Computed values

Si(100)-(2×1):H surface (one H per dimer atom) after substitution of Br for H at 5.1 sites/nm², recoil ejection of Br from the surface, outermost Br atom with 1 Br-Si bond to the surface, 4.909 eV recoil along the outward surface normal, 1.18 nm² cell, 0 K, single trajectory | r2SCAN molecular dynamics | gain in potential energy (at 16.19 fs) 0.80 eV | gain in potential energy (at 33.79 fs) 1.76 eV | gain in potential energy (at 53.59 fs) 2.71 eV | gain in potential energy (at 79.99 fs) 3.57 eV | gain in potential energy (at 117.39 fs) 3.83 eV